Computed values

CuMo6Pt [Pm-3]
functional: DFT (PBEsol)
volume: 15 Å³ per atom

Ti3Rh5 [P4/mmm]
functional: SevenNet-l3i5 (machine-learned potential)
remark: doubtful: it relaxed to a cell whose proportions differ from the given one's by over 8%
elastic constant C44: 52.67 GPa
Poisson's ratio (Hill average): 0.386
longitudinal speed of sound in a polycrystal: 4.674 km/s
transverse speed of sound in a polycrystal: 2.018 km/s
elastic Debye temperature: 276.0 K

IrPb2 [Fm-3m]
functional: PET-MAD-S 1.6 (machine-learned potential)
highest zone-centre vibration of the computed cell: 124.0 cm⁻¹

AsCa3Na3Sb2 [P-62m]
functional: DFT (PBEsol)
formation energy: -0.8 eV per atom

wurtz-stannite CdCu2Se4Si, +2% uniaxial strain along [100]
functional: hybrid DFT (HSE06)
calculated smallest direct gap: 1.545 eV
energy relative to the unstrained cell: 1.956 meV/atom
uniaxial stress, positive in tension: 1.382 GPa

Ti3TaN [Pm-3m]
functional: hybrid DFT (HSE06)
Poisson's ratio (Hill average): 0.273
longitudinal speed of sound in a polycrystal: 6.523 km/s
transverse speed of sound in a polycrystal: 3.644 km/s
elastic Debye temperature: 497.2 K

AlPd2Sr [P6_3/mmc]
functional: hybrid DFT (HSE06)
density of states within about 0.2 eV of the Fermi level: 0.358 states/eV per atom

GaAl5N3As3 [P3m1]
functional: DFT (PBEsol)
elastic constant C33: 207.7 GPa
elastic constant C44: 41.98 GPa
Poisson's ratio (Hill average): 0.315
Vickers hardness (empirical estimate): 6.611 GPa
longitudinal speed of sound in a polycrystal: 6.292 km/s
transverse speed of sound in a polycrystal: 3.270 km/s

Au2GaLuS4 [I-4]
functional: hybrid DFT (HSE06)
lowest optical phonon at the zone centre (negative if imaginary): -35.03 cm⁻¹

C2Cr [P6/mmm], on the lattice of CrB2
functional: DFT (PBEsol)
magnetic moment: 0.6 μB per atom

CdAg2Zn [C2/m]
functional: hybrid DFT (HSE06)
calculated band gap: 0.0 eV

Ga2AlB3N2As4 [Cm]
functional: DFT (r2SCAN)
formation energy: -0.2 eV per atom

Fe2GeMn4Si [P-4m2], at 16 GPa
functional: DFT (r2SCAN)
remark: doubtful; without LO-TO splitting
highest zone-center phonon: 392 cm⁻¹

TiTa2Mn [P4/mmm]
functional: DFT-LDA
density of states within about 0.2 eV of the Fermi level: 0.997 states/eV per atom
mean Fermi velocity: 4.145 10⁵ m/s

BaCaCdSe3 [Cmcm]
functional: DFT (PBEsol)
lowest optical phonon at the zone centre (negative if imaginary): 31.29 cm⁻¹
mean electronic relative permittivity: 6.442
long-wavelength refractive index (mean over directions): 2.538

Al3GeLa [I4mm]
functional: r2SCAN+SOC
density of states within about 0.2 eV of the Fermi level: 0.326 states/eV per atom

Ba2AlTaO6 [P4/mmm]
functional: MS-PBEl
remark: doubtful
electron effective mass: 0.43 electron masses

MnPt5 [Cmmm]
functional: MACE-MPA-0 (machine-learned potential)
formation energy: -0.3 eV per atom

Cl2FLu [C2/c], at 4 GPa
functional: DFT (PBEsol)
static dielectric constant: 10

AlSi2Zr2 [C2/c]
functional: PET-OMat-S (machine-learned potential)
lowest optical phonon at the zone centre (negative if imaginary): 120.5 cm⁻¹

Mo3Si4 [I4/mmm]
functional: r2SCAN+rVV10+SOC
formation energy: -0.4 eV per atom

N2TaTi3 [Imm2]
functional: DFT (r2SCAN)
remark: doubtful: the average over energy may be far from the value at the Fermi level itself, and can even change the other way
density of states within about 0.2 eV of the Fermi level: 0.495 states/eV per atom

BaInAu2Zn [I-4m2]
functional: HSE12s+SOC
volume: 25 Å³ per atom

Cu4Ga2NiPt5 [C2/m], at 8 GPa
functional: DFT (PBEsol)
calculated band gap: 0.0 eV

CZr3 [Immm]
functional: DFT (r2SCAN)
density of states within about 0.2 eV of the Fermi level: 0.823 states/eV per atom
mean Fermi velocity: 2.949 10⁵ m/s

HfS2Se4Zr2 [P3m1], +1.5% biaxial strain in the (0001) plane
functional: HSE06+D3(BJ)
calculated band gap: 0.9 eV

BiInS3 [P21/m]
functional: DFT (r2SCAN)
shortest distance from In to its first shell of neighbours: 2.620 Å
longest distance from In to its first shell of neighbours: 2.705 Å

Cu3Ti4W [P4/mmm]
functional: PET-OMat-S (machine-learned potential)
lowest optical phonon at the zone centre (negative if imaginary): 72.41 cm⁻¹

Ca2CdO3 [P-3m1]
functional: DFT (PBEsol)
calculated smallest direct gap: 2.708 eV

BaZnOS (barium zinc oxysulfide) [P6_3mc]
functional: DFT (PBEsol)
static dielectric constant: 12

CdZn5S4Te2 [P3m1]
functional: DFT (r2SCAN)
remark: without LO-TO splitting
highest zone-center phonon: 331 cm⁻¹

Bi2O4Sr [C2/m], +2% uniaxial strain along [001]
functional: rVV10
remark: without LO-TO splitting
highest zone-center phonon: 629 cm⁻¹